DFT results

1. amorphous-phase GeO₂, reaction Ge-O + H2O → Ge-OH + H-O of one molecule with one Ge-O bond, reactant geometry with the molecule by one typical bond, r(Ge–O) = 1.75 Å, θ(Ge–O–Ge) = 132°, CN(attacked Ge) = 4 O, CN(leaving O) = 2 Ge: r2SCAN+rVV10 (remark: a learned potential made the glass; other bonds change too) Bader charge of the attacked Ge 2.50 e, Bader charge of the leaving O -1.26 e, Bader charge of the molecule's O -1.24 e, Bader charge of the transferred H 0.65 e